[r2SCAN meta-GGA] YFe11B (space group P4/nmm): largest atomic moment = 2.81 μB, magnetisation = 2.00 T, size of the spin polarisation at Fermi level = 55 %, lead of parallel spins over the best other order = 45 meV per magnetic atom
[r²SCAN+rVV10] Li2Ru4Ga2Al3 (space group I4/mmm): density = 6.96 g/cm³, energy above competing phases = 25 meV/atom, cohesive energy = 4.81 eV/atom, states at Fermi level = 0.59 per eV per atom
[r²SCAN+rVV10] Zn5CuS5Cl (space group Pmc21): net magnetic moment = 0.00 μB per atom
[r2SCAN meta-GGA] indium gallium oxide InGaO3 (space group Pna21): bulk modulus = 157 GPa
[HSEsol] In3SbO7 (space group P-1): net magnetic moment = 0.00 μB per atom
[r²SCAN+rVV10] sodium copper telluride NaCuTe (space group P63/mmc), neutral copper vacancy (VCu): change of the net moment by a vacancy = 0.00 μB
[band alignment in G0W0 (on r²SCAN's bands)] CdPb2CaTe2O12 (space group P-3), (0001) surface: ionisation energy by G0W0 = 7.52 eV, electron affinity by G0W0 at the most stable face = 4.37 eV
[r²SCAN+rVV10] thallium indium chloride TlInCl2 (space group Fm-3m): shear modulus = 11 GPa, Young's modulus = 30 GPa
[r2SCAN meta-GGA] Na3Cd2SbO6 (space group C2/c): net magnetic moment = 0.00 μB per atom
[r2SCAN meta-GGA] CaAlCrO4 (space group P-1): largest atomic moment = 2.39 μB, magnetisation = 0.00 T, lead of parallel spins over the best other order = -26 meV per magnetic atom
[r²SCAN+rVV10] CsCuTiSeS2 (space group C2221): formation energy = -1.27 eV per atom
[r2SCAN meta-GGA] NbW (space group Pm-3m): formation energy = -0.03 eV per atom
[r2SCAN meta-GGA] calcium bismuth vanadium oxide Ca2BiVO6 (space group Cmc21): electron self-trapping energy = 0.94 eV, depth of the self-trapped electron's level = 1.94 eV, self-trapping energy of an electron on a metal or metalloid = 0.94 eV
[r²SCAN+rVV10] Pd2SeO6Te (space group Pm): net magnetic moment = 0.00 μB per atom
[r2SCAN meta-GGA] CaNi35Zn44 (space group P-1), (001) surface, slab: large: adsorption energy of C by r2SCAN = 3.14 eV, adsorption energy of O by r2SCAN = -0.67 eV, adsorption energy of C less that of O by r2SCAN = 3.81 eV
[r2SCAN meta-GGA] Re2GeSi2 (space group I4/mmm), no spin: volume = 13.5 Å³ per atom